Calculations on ScMn6Si6 (P6/mmm) with r2SCAN yield a rigidity modulus of 127 GPa and a Young's modulus of 303 GPa.